Simulation summary

We ran transition-state theory on HSE06-D3(BJ)//r²SCAN+rVV10 on the reaction O-[C3H9Si]* + SiH(NMe2)3 → O-SiH(NMe2)2* + [C3H9Si]NMe2 (SiH(NMe2)3 = tris(dimethylamino)silane) at a full inhibitor layer of (dimethylamino)trimethylsilane (bound by SiMe3(NMe2) + H* → SiC3H9* + C2H7N; 0.7 per nm²) on amorphous SiO2 with a methylated surface, used as a model of SiOCH, having 2.8 Si-CH3 and 1.4 OH per square nanometer (1.45 nm² cell, gas at 10 Pa) (remark: not checked against measurements; from a constrained structure, not a true saddle; one patch of a glass that a learned potential made; the slab may have a lower form; with estimated vibrations) and found that its Arrhenius E_a of the reaction from the adsorbed state at 250 °C is 2.07 eV, its log10 of the first-order rate constant for reaction of the adsorbed species, in s⁻¹, at 250 °C is -8.9, its log10 k_r (reverse reaction, k_r in s⁻¹) at 250 °C is -3.2 and its log10 of the reaction probability per surface collision at 250 °C is -20.2.
We ran transition-state theory on optB88-vdW//r²SCAN+rVV10 on the reaction MoCl5 → MoCl4* + Cl* at a full inhibitor layer of iodoethane (bound by EtI → C2H5* + I*; 1.7 per nm²) on bare TiN(100) (1.78 nm² cell, gas at 10 Pa) (remark: not checked against measurements; its electronic state is in doubt; the inhibitors move aside, over an unknown barrier; with estimated vibrations) and found that its Arrhenius E_a of the reaction from the adsorbed state at 400 °C is 0.95 eV, its log10 of the first-order rate constant for reaction of the adsorbed species, in s⁻¹, at 400 °C is 6.1, its log10 k_r (reverse reaction, k_r in s⁻¹) at 400 °C is 7.2 and its log10(r_fwd / s⁻¹) per site at 400 °C, reverse reaction neglected is 4.1.
We ran transition-state theory on r²SCAN+rVV10 on the reaction RuCp2 → Ru(C5H5)* + C5H5* (RuCp2 = bis(cyclopentadienyl)ruthenium) on clean amorphous HfO2 (1.19 nm² cell, gas at 10 Pa) (remark: this method missed its lab check on sticking probabilities; an approximate top, which may be no true saddle; one patch of a glass that a learned potential made) and found that its Arrhenius E_a of the reaction from the adsorbed state at 250 °C is 1.73 eV, its log10(A / s⁻¹) for the reaction from the adsorbed state at 250 °C is 13.0, its log10 of the first-order rate constant for reaction of the adsorbed species, in s⁻¹, at 250 °C is -3.7, its log10 k_r (reverse reaction, k_r in s⁻¹) at 250 °C is 0.0 and its log10(r_fwd / s⁻¹) per site at 250 °C, reverse reaction neglected is -5.6.
When the reaction [C8H17O3P]H* + Hf(NMe2)4 → [C8H17O3P]Hf(NMe2)3* + HNMe2 (Hf(NMe2)4 = tetrakis(dimethylamido)hafnium) at a full inhibitor layer of octylphosphonic acid (bound by OctPO3H2 → PC8H18O3* + ½ H2; 5.7 per nm²), less one molecule per cell, on bare (0001) face of ruthenium (1.57 nm² cell, gas at 10 Pa) is calculated with transition-state theory on rev-vdW-DF2//r²SCAN+rVV10 (remark: not checked against measurements; a lower path may exist; from a constrained structure, not a true saddle; the reference layer relaxed to a lower form; with estimated vibrations), the Arrhenius E_a of the reaction from the adsorbed state at 250 °C is 5.93 eV, the log10 of the first-order rate constant for reaction of the adsorbed species, in s⁻¹, at 250 °C is -48.5 and the log10 of the reaction probability per surface collision at 250 °C is -62.6.
We ran transition-state theory on rev-vdW-DF2//r²SCAN+rVV10 on the reaction [C4H3S]* + Ru(tmm)(CO)3 → [C4H3S]Ru(tmm)(CO)2* + CO (Ru(tmm)(CO)3 = tricarbonyl(trimethylenemethane)ruthenium) at a full inhibitor layer of thiophene (bound by thiophene → C4H3S* + ½ H2; 4.7 per nm²) on bare (111) face of copper (1.48 nm² cell, gas at 10 Pa) (remark: not checked against measurements; a higher saddle may lie on the way; from a constrained structure, not a true saddle; other bonds change too; the constraint may raise the top; with estimated vibrations) and found that its Arrhenius E_a of the reaction from the adsorbed state at 250 °C is 2.25 eV, its log10 of the first-order rate constant for reaction of the adsorbed species, in s⁻¹, at 250 °C is -9.1 and its log10 of the reaction probability per surface collision at 250 °C is -23.4.
We ran transition-state theory on rev-vdW-DF2//r²SCAN+rVV10 on the reaction N-H* + Ru(tmm)(CO)3 → N-Ru(CO)3(tmm·H)* (Ru(tmm)(CO)3 = tricarbonyl(trimethylenemethane)ruthenium) at a full inhibitor layer of pinacolborane (bound by HBpin + H* → BC6H12O2* + H2; 1.7 per nm²) on amorphous Si3N4, surface groups: 4.3 NH2/nm² + 4.3 NH/nm² (1.16 nm² cell, gas at 10 Pa) (remark: not checked against measurements; its edge-sharing tetrahedra may be unusually reactive; one patch of a glass that a learned potential made; the slab has a lower form; with estimated vibrations) and found that its Arrhenius E_a of the reaction from the adsorbed state at 250 °C is 1.38 eV, its log10 of the first-order rate constant for reaction of the adsorbed species, in s⁻¹, at 250 °C is -0.1, its log10 k_r (reverse reaction, k_r in s⁻¹) at 250 °C is 8.2 and its log10(r_fwd / s⁻¹) per site at 250 °C, reverse reaction neglected is -10.1.
When the reaction Ru(EtCp)2 → C14H17Ru* + H* (by C-H scission, on the surface's metal atoms; Ru(EtCp)2 = bis(ethylcyclopentadienyl)ruthenium) at a full inhibitor layer of butanethiol (bound by BuSH → C4H9S* + ½ H2; 5.3 per nm²) on W(110)-(2×1)-O (0.5 ML, threefold hollow sites) (1.70 nm² cell, gas at 10 Pa) is calculated with transition-state theory on optB88-vdW//r²SCAN+rVV10 (remark: not checked against measurements; from a constrained structure, not a true saddle; with estimated vibrations), the Arrhenius E_a of the reaction from the adsorbed state at 250 °C is 6.41 eV, the log10 of the first-order rate constant for reaction of the adsorbed species, in s⁻¹, at 250 °C is -48.2 and the log10 of the reaction probability per surface collision at 250 °C is -59.7.
We ran transition-state theory on optB88-vdW//r²SCAN+rVV10 on the reaction MoCl5 → MoCl4* + Cl* at a full inhibitor layer of 3-hexyne (bound by hexyne → C6H9* + ½ H2; 3.2 per nm²) on uncovered cubic TaN(100) in a distorted form (1.54 nm² cell, gas at 10 Pa) (remark: not checked against measurements; each molecule is taken to wait as the bound ion; from a constrained structure, not a true saddle; its electronic state is in doubt; the adsorbed precursor is ionized, so this holds only at about one per cell; the ideal slab's distortion is peculiar to this cell; the inhibitors move aside, over an unknown barrier; the top may be a constrained point on the way into the layer; with estimated vibrations) and found that its Arrhenius E_a of the reaction from the adsorbed state at 400 °C is 1.96 eV, its log10 of the first-order rate constant for reaction of the adsorbed species, in s⁻¹, at 400 °C is -4.2 and its log10(r_fwd / s⁻¹) per site at 400 °C, reverse reaction neglected is -5.4.